Computed values

- amorphous In-Zn oxide (In:Zn = 1:3), Zn atom (bonded to 4 O at 1.93 to 2.07 Å), defect-free, quenched sample 5: r2SCAN with semicore states (remark: such values missed their lab check; a learned potential made the glass) ⁶⁷Zn C_Q 22.2 MHz
- hexagonal silicon carbide (SiC) (P6<sub>3</sub>mc), lithium interstitial at the 90-degree C-core basal-plane Shockley partial, 4H polytype, Burgers vector 1/3⟨1-100⟩, line along ⟨11-20⟩, glide plane (0001), core structure: glide set, with the single-period reconstruction, one defect per 12.3 Å of line: HSE06 on r2SCAN geometries (remark: the same calculation in r2SCAN missed its lab check in Si; the clean core has a lower form, which was corrected for) dislocation binding energy of the defect with charge +1, positive if attractive 0.83 eV
- InGaZnO4 (P2/m), Ga on Zn's site next to a vacancy of In, with its cations ordered, on the In site with 6 O neighbours at a mean 2.19 Å, net spin 2 μB at charge +2 and 1 μB at charge +1: DD-r2SCAN (remark: the same atoms are lower as another defect; such values missed their lab check) vertical emission energy for radiative electron capture at charge state +2 1.52 eV, vertical optical ionization energy, electron to the conduction band, initial charge state +1 3.97 eV, photon energy of vertical emission on hole capture at charge +1, if radiative 0.11 eV, vertical hole photoionization energy of the defect in charge state +2 2.56 eV
- initially bare TiN(100), then modified (added O: 8.4 per nm²), recoil ejection of TiO from the surface, kick along the outward normal to the group TiO as a whole with ligands that it shared with its neighbours, which has 5 Ti-N and 1 O-Ti bonds to the surface and whose Ti lies 1.80 Å below the highest atom, 0.71 nm² cell at 0 K, one trajectory after a recoil of 13.85 eV: r2SCAN molecular dynamics TiO center-of-mass kinetic energy along the surface normal at 8.37 fs 12.25 eV, TiO center-of-mass kinetic energy along the surface normal at 17.6 fs 9.11 eV, TiO center-of-mass kinetic energy along the surface normal at 28.06 fs 6.53 eV, TiO center-of-mass kinetic energy along the surface normal at 39.82 fs 5.00 eV, TiO center-of-mass kinetic energy along the surface normal at 52.42 fs 4.06 eV, TiO center-of-mass kinetic energy along the surface normal at 67.57 fs 3.46 eV
- SiH3(NMe2) adsorbed on hydroxylated monoclinic ZrO2(001), with 7.5 bridging OH per nm², molecular adsorbate, areal density 0.93 nm⁻²: r2SCAN+rVV10 (remark: not checked against measurements; at best metastable, as a reacted form is lower in r2SCAN+rVV10) E<sub>slab</sub>+ads − E<sub>slab</sub> − E<sub>ads</sub>,free -0.91 eV
- amorphous gallium zinc oxide with an atomic Ga:Zn ratio of 1:5, Zn atom (bonded to 4 O; 3.86 Å from the defect) at interstitial H (charge -1; as a hydroxyl; nearest metals Ga at 2.2 Å, Ga at 2.5 Å, Zn at 2.6 Å, Zn at 2.6 Å and Zn at 2.9 Å): HSE06 on r2SCAN geometries (remark: such values missed their lab check; a learned potential made the glass; it may ionize in a larger cell; metals trap two of the electrons, and in HSE06 such forms are almost never as stable as charge +1) ⁶⁷Zn C_Q 23.4 MHz
- a bilayer of PtSSe (Se-Pt-S from the bottom) on H-MoTe2 in AbA CaB stacking, sites lettered from the bottom, anions in capitals, strained to a common lattice: optB86b-vdW (remark: not checked against measurements) electrostatic potential difference (vacuum above minus vacuum below) -809.7 mV, rigid-layer shear mode frequency 16.1 1/cm, interlayer breathing mode frequency in the rigid-layer approximation 25.4 1/cm
- NiSi(010) surface step CH<sub>2</sub>C(CH<sub>2</sub>)N(ad) → CH<sub>2</sub>C(CH)N(ad) + H(ad) (Ni/Si-terminated, cell edges b < a < c): rev-vdW-DF2 (remark: this method missed its lab check; the surface itself rearranges) transition-state energy relative to the adsorbed reactant 1.20 eV
- aqueous-phase hydrolysis of the Ge-O linkage by H<sub>3</sub>O⁺ in the Ge(OGeH<sub>3</sub>)(OH)<sub>2</sub>-OGeH<sub>3</sub> cluster representing GeO<sub>2</sub>, 3 extra explicit H2O, [etchant] = 1 M, associative pathway: PBE0-D3(BJ)/SMD//B3LYP-D4 (remark: this method missed its lab check; probably too high, as the hydronium must stay beside the bond) effective activation Gibbs energy at 25 °C (maximum rise above the lowest preceding minimum, reactants included) 46.1 kJ mol⁻¹, log10 k (Eyring, per bond, k in s⁻¹, 25 °C, 1 M etchant) 4.7
- a 3-atom In cluster on α-cristobalite SiO2(101) with 2.4 OSiMe3 and 2.4 OH per nm², lowest flat-lying form: r2SCAN+rVV10 (remark: the flat form isn't level) minimum In–In distance within the cluster 2.83 Å, shortest bond length to surface H 2.96 Å, Bader charge transfer from the cluster to the support (positive when the cluster loses electrons) 0.10 e, Hirshfeld net spin population N↑ − N↓ of the cluster 0.9 μ_B, cluster adhesion energy referenced to the unrelaxed gas-phase cluster in its supported shape (positive means bound) 0.40 eV
- reaction ScCp2Cl* → ScCpCl* + (Cp)* on Al/Sc-terminated Al3Sc(111) precovered with 6.9 CH3 per nm², slab cell with a surface area of 2.03 nm²: harmonic transition-state theory on optB88-vdW//rev-vdW-DF2 (remark: the same calculation in rev-vdW-DF2 missed its lab check on clean surfaces' barriers; the barrier may be far too high, as the path may not begin at the reactant's lowest pose; DFT didn't follow the whole path; may be too fast, as any rise to the separated fragments isn't counted) 200 °C forward rate constant, log10(k/s⁻¹) -6.5, 300 °C forward rate constant, log10(k/s⁻¹) -3.3, 400 °C forward rate constant, log10(k/s⁻¹) -1.0, log10 of the probability of reaction per impinging gas molecule at 300 °C, provided the layer does not block it -12.9
- amorphous gallium zinc oxide with an atomic Ga:Zn ratio of 2:1, O atom (bonded to 3 Ga and 1 Zn; 3.28 Å from the defect) at interstitial H (charge +1; as a hydroxyl; nearest metals Ga at 2.4 Å, Ga at 2.5 Å, Zn at 2.5 Å, Ga at 2.6 Å and Ga at 3.4 Å): LAK on r2SCAN geometries (remark: such values missed their lab check; a learned potential made the glass; includes a lasting rearrangement of the glass; the sign means little, as η is near 1) ¹⁷O quadrupole coupling C_Q (eQV_zz/h) 2.08 MHz
- Ti diffusion along the Σ11 (113)[1-10] symmetric tilt grain boundary in fcc Al: DFT (PBEsol) (remark: the same calculation in r2SCAN missed its lab check) solute segregation energy from the preferred site in bulk aluminum (negative for binding) -0.05 eV
- entrance-channel complex of the gas-phase Ta(CH<sub>3</sub>O)<sub>5</sub> + N<sub>2</sub>H<sub>4</sub> → Ta(NH<sub>2</sub>NH)(CH<sub>3</sub>O)<sub>4</sub> + CH<sub>3</sub>OH protolysis, S = 0: PW6B95-D3(BJ)//ωB97X-D3(BJ) (remark: not checked against measurements) H<sub>rel</sub> (298 K, separated reactants as zero) -73.1 kJ mol⁻¹
- *CH<sub>3</sub>CH<sub>2</sub>I → *C<sub>2</sub>H<sub>5</sub> + *I on Ir(111) predosed with iodine to 4.8 atoms nm⁻², slab cell with a surface area of 1.03 nm²: harmonic transition-state theory on rev-vdW-DF2 (remark: this method missed its lab check on clean surfaces' barriers; any barrier to entering the layer is left out; further bonds break past the saddle) log10 of the probability of reaction per impinging gas molecule at 300 °C, provided the layer does not block it -1.2
- adsorbate-free Mo(110), band of the antisymmetric C-H stretch of CH2 bonded to C and Zn (mixed with the antisymmetric C-H stretch of CH3 bonded to C; one mode per cell) at the reacting site after the step ZnEt2 → ZnEt* + Et*, 1.1 nm² per periodic cell: DFT (PBEsol) (remark: not checked against measurements; the product may have lower forms) surface-normal component of the infrared intensity per cell 2.4 km/mol